Computed values

Fe⁻ + Cl channel of DEA to gaseous FeCl; CCSD(T)//ωB97X-D3(BJ) (remark: not checked against measurements; a ground state's spin is unsure); thermochemical onset at 0 K: 3.52 eV